Crystal	Symmetry	observed	Functional	Remark	E<sub>form</sub> [eV per atom]
HgSe	P3221	HgSe (F-43m): formation enthalpy = -59.5 kJ/mol, or -0.308 eV/atom (298 K)	PBEsol	doubtful: it includes the strain energy of another functional's geometry	-0.1